According to SevenNet-0 (machine-learned potential), the (110) facet of cubic Ru2VZn (Fm-3m, No. 225) (slab thickness = 8.4 Å) has a specific surface energy of 2.15 J/m2.
According to PBEsol, the (110) facet of tetragonal AgVZr (P4/nmm, No. 129) (slab thickness = 8.6 Å) has a specific surface energy of 1.82 J/m2.
At the MS-B86bl level, the (100) facet of tetragonal AsRh2SiSr (I4mm, No. 107) (slab thickness = 4.1 Å) (remark: doubtful: it includes the strain energy of another functional's geometry) shows a specific surface energy of 1.25 J/m2.
According to PBEsol, the (11-20) surface of GaGeSb (R-3m) (8.4 Å film) has a specific surface energy of 0.70 J/m2.
According to r2SCAN, the (010) facet of orthorhombic Ni5Si (Pmmn, No. 59) (slab thickness = 10.9 Å) has a specific surface energy of 2.43 J/m2.
At the r2SCAN level, the (100) facet of orthorhombic ordered AlAs0.6Sb0.4 (Imm2, No. 44) (slab thickness = 8.3 Å) shows a specific surface energy of 0.72 J/m2.
According to r2SCAN, the (001) surface of La2SnO (P4/nmm) (9.2 Å film) has a specific surface energy of 0.49 J/m2.
At the r2SCAN level, the (010) facet of orthorhombic Ag3Al2Ga (Pmmn, No. 59) (slab thickness = 17.5 Å) shows a specific surface energy of 0.98 J/m2.